Calculated properties

Sr2CaCu2 (P4/mbm) by DFT-r2SCAN -> mean Bader basin volume (Sr) 23.8 Å³, mean Bader basin volume (Ca) 28.9 Å³, mean Bader basin volume (Cu) 37.0 Å³
Ca3BiTe4 (I4/mmm) by r2SCAN+rVV10 -> mean Bader basin volume (Ca) 15.1 Å³, mean Bader basin volume (Bi) 29.5 Å³, mean Bader basin volume (Te) 46.7 Å³
Tl2GaCl3 (Immm) by r2SCAN+rVV10 -> mean Bader basin volume (Tl) 31.5 Å³, mean Bader basin volume (Ga) 24.3 Å³, mean Bader basin volume (Cl) 31.6 Å³
MgAg4Zn5 (P4/mmm) by DFT-r2SCAN -> mean Bader basin volume (Mg) 6.1 Å³, mean Bader basin volume (Ag) 18.2 Å³, mean Bader basin volume (Zn) 15.8 Å³
K3Hg11 (Immm) by DFT-r2SCAN -> mean Bader basin volume (K) 22.1 Å³, mean Bader basin volume (Hg) 31.5 Å³
Rb2CuZnF6 (Pmmm) by r2SCAN+U -> mean Bader basin volume (Rb) 21.3 Å³, mean Bader basin volume (Cu) 8.9 Å³, mean Bader basin volume (Zn) 8.4 Å³, mean Bader basin volume (F) 13.0 Å³
Zr2Fe2Zn (Immm) by DFT-r2SCAN -> mean Bader basin volume (Zr) 15.6 Å³, mean Bader basin volume (Fe) 17.5 Å³, mean Bader basin volume (Zn) 16.4 Å³
CsRbNaF3 (P21/m) by DFT-r2SCAN -> mean Bader basin volume (Cs) 34.1 Å³, mean Bader basin volume (Rb) 26.0 Å³, mean Bader basin volume (Na) 8.6 Å³, mean Bader basin volume (F) 17.6 Å³
La2GaSe (Cmcm) by r2SCAN+rVV10 -> mean Bader basin volume (La) 25.3 Å³, mean Bader basin volume (Ga) 29.4 Å³, mean Bader basin volume (Se) 33.4 Å³
CoSc7Br12 (R-3) by r2SCAN+rVV10 -> mean Bader basin volume (Co) 27.8 Å³, mean Bader basin volume (Sc) 11.6 Å³, mean Bader basin volume (Br) 34.5 Å³
Cu3CdCl8 (C2/m) by r2SCAN+U+rVV10 -> mean Bader basin volume (Cu) 11.0 Å³, mean Bader basin volume (Cd) 15.4 Å³, mean Bader basin volume (Cl) 26.8 Å³
Ca2ScSbO6 (C2/m) by DFT-r2SCAN -> mean Bader basin volume (Ca) 12.0 Å³, mean Bader basin volume (Sc) 8.1 Å³, mean Bader basin volume (Sb) 8.6 Å³, mean Bader basin volume (O) 13.7 Å³
C12H14N6O (Cc) by r2SCAN+rVV10 -> mean Bader basin volume (C) 10.5 Å³, mean Bader basin volume (H) 6.4 Å³, mean Bader basin volume (O) 13.1 Å³, mean Bader basin volume (N) 12.4 Å³
LaCrUO6 (P-31c) by r2SCAN+U -> mean Bader basin volume (La) 19.4 Å³, mean Bader basin volume (Cr) 7.8 Å³, mean Bader basin volume (U) 14.3 Å³, mean Bader basin volume (O) 14.7 Å³
In5Ga4 (C2/m) by DFT-r2SCAN -> mean Bader basin volume (In) 25.1 Å³, mean Bader basin volume (Ga) 21.0 Å³
MnTiSb2O8 (Cmmm) by r2SCAN+U -> mean Bader basin volume (Mn) 9.4 Å³, mean Bader basin volume (Ti) 6.9 Å³, mean Bader basin volume (Sb) 9.2 Å³, mean Bader basin volume (O) 12.9 Å³
ScPdCu4 (F-43m) by DFT-r2SCAN -> mean Bader basin volume (Sc) 10.4 Å³, mean Bader basin volume (Pd) 18.9 Å³, mean Bader basin volume (Cu) 12.8 Å³
Fr2MnCl4 (I4/mmm) by r2SCAN+U+rVV10 -> mean Bader basin volume (Fr) 41.9 Å³, mean Bader basin volume (Mn) 11.4 Å³, mean Bader basin volume (Cl) 31.4 Å³
Ag4ICl3 (I-42m) by r2SCAN+rVV10 -> mean Bader basin volume (Ag) 24.2 Å³, mean Bader basin volume (I) 42.7 Å³, mean Bader basin volume (Cl) 28.3 Å³
Ta5Mo4Au (P4/mmm) by DFT-r2SCAN -> mean Bader basin volume (Ta) 15.4 Å³, mean Bader basin volume (Mo) 17.8 Å³, mean Bader basin volume (Au) 21.3 Å³
TaNb2O6 (P42/mnm) by DFT-r2SCAN -> mean Bader basin volume (Ta) 9.1 Å³, mean Bader basin volume (Nb) 10.7 Å³, mean Bader basin volume (O) 12.7 Å³
Sr3Rh2O7 (I4/mmm) by DFT-r2SCAN -> mean Bader basin volume (Sr) 16.1 Å³, mean Bader basin volume (Rh) 10.2 Å³, mean Bader basin volume (O) 12.6 Å³
Nb2CTeSe (P3m1) by r2SCAN+rVV10 -> mean Bader basin volume (Nb) 12.5 Å³, mean Bader basin volume (C) 12.4 Å³, mean Bader basin volume (Te) 29.4 Å³, mean Bader basin volume (Se) 25.8 Å³
Ca2NiIr3Sb4 (P-4m2) by DFT-r2SCAN -> mean Bader basin volume (Ca) 14.4 Å³, mean Bader basin volume (Ni) 16.2 Å³, mean Bader basin volume (Ir) 25.8 Å³, mean Bader basin volume (Sb) 22.5 Å³